Calculated properties

compound & symmetry & theory & elastic constant (C44) [GPa] & elastic constant (C55) [GPa] & elastic constant (C66) [GPa] \\
\hline
Ga$_{4}$Al$_{5}$ & Cmmm & r2SCAN meta-GGA & 11.1 & 20.9 & 25.9 \\